Within r2SCAN, a native O interstitial (O_{i}) in alpha-quartz O2Si (charge -1, C1 symmetry, atom: the defect's O, with 2 Si and 1 O as neighbours) is found to have a highest single-atom vibrational wavenumber with all other atoms frozen of 655 cm⁻¹, a second-highest vibrational wavenumber from the single-atom partial Hessian (all other atoms frozen) of 560 cm⁻¹ and a lowest principal Einstein frequency of the atom with the rest of the lattice held fixed of 292 cm⁻¹.
Within r2SCAN, Cl on C's site next to interstitial O in 4H-SiC (P63mc) (4H polytype, charge +3, C1 symmetry, atom: the defect's O, with 1 C and 1 Si as neighbours) (remark: the structure may be metastable in r2SCAN) is found to have a highest single-atom vibrational wavenumber with all other atoms frozen of 964 cm⁻¹, a second-highest vibrational wavenumber from the single-atom partial Hessian (all other atoms frozen) of 517 cm⁻¹ and a lowest principal Einstein frequency of the atom with the rest of the lattice held fixed of 255 cm⁻¹.
Within r2SCAN, the C-C pair (C_{i}–C_{i}) in Si (charge -1, C2h symmetry, atom: the defect's C with the longer distance to its nearest Si, with 3 Si as neighbours) is found to have a highest single-atom vibrational wavenumber with all other atoms frozen of 1011 cm⁻¹, a second-highest vibrational wavenumber from the single-atom partial Hessian (all other atoms frozen) of 614 cm⁻¹ and a lowest principal Einstein frequency of the atom with the rest of the lattice held fixed of 298 cm⁻¹.
A C interstitial defect (C_{i}) in beta-N4Si3 (P63/m) (charge +1, C1 symmetry, atom: the defect's C, with 2 N and 1 Si as neighbours) was studied in r2SCAN, where its highest single-atom vibrational wavenumber with all other atoms frozen equals 1135 cm⁻¹, its second-highest vibrational wavenumber from the single-atom partial Hessian (all other atoms frozen) equals 786 cm⁻¹ and its lowest principal Einstein frequency of the atom with the rest of the lattice held fixed equals 434 cm⁻¹.
Within r2SCAN, the C-S pair (CO–SO) in monoclinic HfO2 (P21/c) (charge +4, at a 3-fold site of O, C1 symmetry, atom: the defect's C, with 2 O and 2 Hf as neighbours) is found to have a highest single-atom vibrational wavenumber with all other atoms frozen of 1083 cm⁻¹, a second-highest vibrational wavenumber from the single-atom partial Hessian (all other atoms frozen) of 965 cm⁻¹ and a lowest principal Einstein frequency of the atom with the rest of the lattice held fixed of 551 cm⁻¹.